Computed values

r2SCAN gives B$_{6}$GdScTi (#183) a largest atom-resolved magnetic moment of 7.10 Bohr magnetons, a volume magnetization μ$_{0M}$ of 0.94 T, an abs((N_↑ − N_↓)/(N_↑ + N_↓)) at E$_{F}$ of 22 % and a min(E$_{non}$-FM) − E$_{FM}$ of 0.0 meV per magnetic atom.

r2SCAN+rVV10 gives Cu$_{2}$Fe$_{4}$O$_{9}$Tl$_{4}$ (#2) a largest atom-resolved magnetic moment of 3.52 Bohr magnetons, a volume magnetization μ$_{0M}$ of 0.00 T and a min(E$_{non}$-FM) − E$_{FM}$ of -391 meV per magnetic atom.

r2SCAN+rVV10 gives Ce4BiO4I (P4/mmm) a largest atom-resolved magnetic moment of 0.89 Bohr magnetons, a volume magnetization μ$_{0M}$ of 0.22 T, an abs((N_↑ − N_↓)/(N_↑ + N_↓)) at E$_{F}$ of 100 % and a min(E$_{non}$-FM) − E$_{FM}$ of 3 meV per magnetic atom.

PBE gives gold uranium telluride (AuUTe2) (P3m1) a largest atom-resolved magnetic moment of 2.67 Bohr magnetons, a volume magnetization μ$_{0M}$ of 0.27 T, an abs((N_↑ − N_↓)/(N_↑ + N_↓)) at E$_{F}$ of 79 % and a min(E$_{non}$-FM) − E$_{FM}$ of 24 meV per magnetic atom.

r2SCAN gives Ga$_{9}$Ir$_{2}$Np$_{3}$ (#71) a largest atom-resolved magnetic moment of 3.80 Bohr magnetons, a volume magnetization μ$_{0M}$ of 0.17 T, an abs((N_↑ − N_↓)/(N_↑ + N_↓)) at E$_{F}$ of 1 % and a min(E$_{non}$-FM) − E$_{FM}$ of -162 meV per magnetic atom.

r2SCAN predicts that GdAuSi (P-6m2) has a largest atom-resolved magnetic moment of 7.14 Bohr magnetons, a volume magnetization μ$_{0M}$ of 1.34 T, an abs((N_↑ − N_↓)/(N_↑ + N_↓)) at E$_{F}$ of 15 % and a min(E$_{non}$-FM) − E$_{FM}$ of 15 meV per magnetic atom.

r2SCAN gives NaLiO6 (I-42d) (remark: the magnetic order is undecided) a largest atom-resolved magnetic moment of 0.30 Bohr magnetons, a volume magnetization μ$_{0M}$ of 0.00 T and a min(E$_{non}$-FM) − E$_{FM}$ of 0.0 meV per magnetic atom.

r2SCAN predicts that Ba$_{2}$BiNpO$_{6}$ (#12) has a largest atom-resolved magnetic moment of 1.85 Bohr magnetons, a volume magnetization μ$_{0M}$ of 0.00 T and a min(E$_{non}$-FM) − E$_{FM}$ of -5 meV per magnetic atom.

r2SCAN predicts that Co$_{2}$LiP$_{2}$ (#139) (remark: the magnetic order is undecided) has a largest atom-resolved magnetic moment of 0.17 Bohr magnetons, a volume magnetization μ$_{0M}$ of 0.05 T, an abs((N_↑ − N_↓)/(N_↑ + N_↓)) at E$_{F}$ of 23 % and a min(E$_{non}$-FM) − E$_{FM}$ of 3 meV per magnetic atom.

r2SCAN gives CrSiTa (#62) a largest atom-resolved magnetic moment of 2.25 Bohr magnetons, a volume magnetization μ$_{0M}$ of 0.00 T, an abs((N_↑ − N_↓)/(N_↑ + N_↓)) at E$_{F}$ of 0.0 % and a min(E$_{non}$-FM) − E$_{FM}$ of -126 meV per magnetic atom.

r2SCAN gives MnN$_{3}$Nb$_{3}$ (#221) a largest atom-resolved magnetic moment of 3.60 Bohr magnetons, a volume magnetization μ$_{0M}$ of 0.58 T, an abs((N_↑ − N_↓)/(N_↑ + N_↓)) at E$_{F}$ of 12 % and a min(E$_{non}$-FM) − E$_{FM}$ of 77 meV per magnetic atom.

r2SCAN gives AsEuIO$_{2}$ (#63) a largest atom-resolved magnetic moment of 6.75 Bohr magnetons, a volume magnetization μ$_{0M}$ of 0.79 T and a min(E$_{non}$-FM) − E$_{FM}$ of 2 meV per magnetic atom.